Computed values

M-type LuTaO₄ (C2/c, No. 15), Mn at the Lu position, 1/4 substitution; PBEsol+DMFT; largest long-lived d-shell local moment in the paramagnetic state: 3.923 μB; largest instantaneous d-electron local moment: 3.998 μB
AgZn₂AlSe₄ (I4̄2m, No. 121); vdW-DF-cx; effective mass of electrons: 0.11 m_e
Sc₆Ru₅Fe (C2/m, No. 12), Pd at the Ru position (site 1 of 3), 1/10 substitution; r²SCAN; avg. dopant–NN distance (8 neighbors): 2.821 Å; ΔV/V (per-atom volumes): 0.681 %
HgGa₄As₄S(112̄0) surface (R3m, No. 160), 6.0 Å thick; PBEsol; theoretical minimum direct energy gap: 0.734 eV
Sc₁₀In₃Sb₃ (P6̄2m, No. 189), Ti at the Sc position (next to 3 In, 3 Sb and 2 Sc), 1/20 substitution; PBEsol+DMFT; largest long-lived d-shell local moment in the paramagnetic state: 0.618 μB; largest instantaneous d-electron local moment: 1.759 μB
La₈AgSn₂(100) surface (C2/m, No. 12), 9.4 Å thick; PBEsol; surface energy: 0.97 J/m2
ScIn₃S₆ (P2₁/m, No. 11); PBEsol; lowest optical-branch frequency at the BZ center (negative for an imaginary mode): 27.60 cm⁻¹
Ag₃Cu (P6̄m2, No. 187); r²SCAN; DOS near EF (about ±0.2 eV): 0.278 states/eV per atom; average Fermi velocity: 13.01 10⁵ m/s
Hf₅CN₄ (I4/mmm, No. 139), neutral vacant Hf site (next to 1 C and 5 N), calculated in a cell of 50 atoms; r²SCAN; mean outward relaxation of the nearest neighbours around the defect: 0.110 Å; largest displacement of a host atom: 0.125 Å
SnGe2SiTe5S3 (P1); HSE06; theoretical band gap: 1.18 eV
Mo2TaNb3Al2C6 (Pm); r²SCAN; atomic volume: 11.7 Å^3/atom
HfTiMoPd (P4mm), neutral Hf-on-Pd antisite, 32-atom cell, from the pure elements; MS-PBEl (remark: doubtful: it includes the strain energy of another functional's geometry); defect formation enthalpy ΔHf: 2.17 eV
In2AlPSb2 (I-4m2), (100) surface, 8.8 Å film; r2SCAN+D4; ionization potential: 4.90 eV
La₂Pt₃Ga₄Al (P4̄m2, No. 115), Ba at the La position, 1/8 substitution; PET-OMAD-S (machine-learned potential) (remark: doubtful: it relaxed to a cell whose proportions differ from the given one's by over 8%); ΔE_sub: 1.30 eV
TiMoSeTe₃ (P1̄, No. 2), neutral interstitial Cu atom, vs. pure elements, 24 atoms/cell; r2SCAN+rVV10; defect formation enthalpy ΔHf: 0.12 eV
Sc₂Se₂Te(100) surface (Immm, No. 71), 3.9 Å thick; PBEsol; surface energy: 0.67 J/m2